First-principles data

| Crystal | Space group | System | Method | Mean outward NN displacement Δr around the defect [angstrom] | Maximum host-atom displacement [angstrom] |
|---|---|---|---|---|---|
| W2Mo2Se5Te3 | P3m1 | neutral Se vacancy (site 4 of 5), 36-atom cell | rev-vdW-DF2 | -0.058 | 0.062 |
| rutile titania | P4₂/mnm | neutral vacant O site (Va_O), 24-atom supercell | LDA | 0.328 | 0.387 |